Computed values

With SevenNet-l3i5 (machine-learned potential), we obtain for Ti₂TaMo₃ (space group P3m1) a lowest optical phonon at the zone centre (negative if imaginary) of 101.5 cm⁻¹.